Computed values

Q: What does DFT-r2SCAN give for CrCa3N3 (Cmcm, no. 63) (at 600 K)?
A: The lattice thermal conductivity (κ_l) along [100] is 3.8 W/m-K, the phonon thermal conductivity along b is 4.1 W/m-K and the lattice thermal conductivity κ_l in the c direction is 4.8 W/m-K.